Calculated properties

When a (010) slab of cubic palladium diselenide (12.5 Å film) is calculated with PBE, the mean nearest-neighbor separation is 2.479 Å, the film thickness t from the outermost nuclear positions is 11.07 Å and the shortest interatomic distance d_min is 2.408 Å.

When a (11-20) slab of Br3CsV [#194] (14.9 Å film) is calculated with PBEsol (remark: not the ground state), the mean nearest-neighbor separation is 2.785 Å, the film thickness t from the outermost nuclear positions is 14.55 Å and the shortest interatomic distance d_min is 2.553 Å.